A missing aluminum atom in theta-Al<sub>2</sub>O<sub>3</sub> [C2/m] (crystallographic site 4i, (x, y, z) = (0.09, 0, 0.3)) was studied in r2SCAN with HSE06 band edges, where its number of unpaired electrons in the -2 charge state equals 1 and its number of unpaired electrons in the -3 charge state equals 0.00.
a (1-10)-oriented Ag<sub>2</sub>AsPSe<sub>4</sub> surface [P1] (outermost layer Se, subsurface As, Se and Ag and, on the other side, outermost layer Se, subsurface P, Se and Ag) was studied in r2SCAN+rVV10, where its mean specific surface energy equals 0.39 J m⁻², its occupied surface-state level above the bulk VBM equals 0.47 eV and its average isotropic surface stress (positive = tensile) equals 0.3 N/m.
a (10-10)-oriented GaCuZr surface [P6<sub>3</sub>/mmc] (outermost layer CuGa, subsurface 2 Zr) was studied in r2SCAN meta-GGA, where its half the trace of the surface stress tensor (tensile positive) equals 3.0 N/m.
A zirconium dopant on a hafnium site next to a tin dopant on a hafnium site in monoclinic HfO<sub>2</sub> was studied in r2SCAN meta-GGA, where its E<sub>b</sub> (> 0 is attractive) for Sn<sub>Hf</sub><sup>0</sup> + Zr<sub>Hf</sub><sup>0</sup> -> (Sn<sub>Hf</sub>–Zr<sub>Hf</sub>)<sup>0</sup> equals 0.01 eV and its E<sub>b</sub> (> 0 is attractive) for Sn<sub>Hf</sub><sup>-2</sup> + Zr<sub>Hf</sub><sup>0</sup> -> (Sn<sub>Hf</sub>–Zr<sub>Hf</sub>)<sup>-2</sup> equals 0.06 eV.
A hydrogen interstitial defect in chalcopyrite InCuS<sub>2</sub> (at the chemical potential limit most favorable to the defect) was studied in r2SCAN with HSE06 band edges (remark: further charges may be stable), where its defect formation energy at mid-gap equals 1.44 eV.
The (1-13) surface of Ta3S5 [P1] (ending in 2 S (out of 5 S) over 5 Ta) was studied in r2SCAN meta-GGA, where its work function equals 5.05 eV.
Within r2SCAN meta-GGA, a random alloy of Cd0.367Mg0.633CN2 [R-3m] is found to have a formation enthalpy of -0.48 eV atom⁻¹.
Within r2SCAN meta-GGA, a (10-10)-oriented Nb<sub>3</sub>RuS<sub>6</sub> surface [P6<sub>3</sub>22] (outermost layer RuNb<sub>2</sub>S<sub>4</sub>, subsurface RuNb<sub>2</sub>S<sub>4</sub>) is found to have a work function of 4.44 eV.
a (131)-oriented Sr<sub>6</sub>Te<sub>3</sub>SeS<sub>2</sub> surface [C2/m] (outermost layer Sr<sub>6</sub>Te<sub>3</sub>SeS<sub>2</sub>, subsurface Sr<sub>6</sub>Te<sub>3</sub>SeS<sub>2</sub>, from the bulk band edges) was studied in r2SCAN+rVV10, where its E<sub>vac</sub> − E<sub>VBM</sub> equals 4.45 eV.
a (010)-oriented Rh<sub>3</sub>MgSr<sub>3</sub> surface [Cmcm] (outermost layer 2 Sr, subsurface Rh) was studied in r2SCAN meta-GGA, where its specific surface energy equals 0.70 J m⁻².
a (110)-oriented In<sub>2</sub>Cu<sub>2</sub>Se<sub>3</sub>S surface [C2] (outermost layer S, subsurface In, from the bulk band edges) was studied in r2SCAN meta-GGA, where its E<sub>vac</sub> − E<sub>VBM</sub> equals 5.30 eV.
An yttrium dopant on a tin site next to a potassium dopant on a tin site in romarchite (SnO) was studied in HSE06 hybrid DFT, where its E<sub>b</sub> (> 0 is attractive) for E<sub>F</sub> at the VBM equals 0.26 eV, its E<sub>b</sub> (> 0 is attractive) for E<sub>F</sub> at midgap equals 0.26 eV, its E<sub>b</sub> (> 0 is attractive) for E<sub>F</sub> at the CBM equals 0.26 eV and its E<sub>b</sub> (> 0 is attractive) for neutral defects equals 0.88 eV.